| Compound | System | Functional | Remark | IE_v [eV] | AIE [eV] | EA_v [eV] | EA_adiab [eV] | Negative-ion vertical detachment energy [eV] |
|---|---|---|---|---|---|---|---|---|
| gaseous YHCl2 | name: dichlorohydridoyttrium | B2GP-PLYP-D3(BJ)//ωB97X-D3(BJ) | not checked against measurements | 10.08 | 9.29 | 1.13 | 1.28 | 1.43 |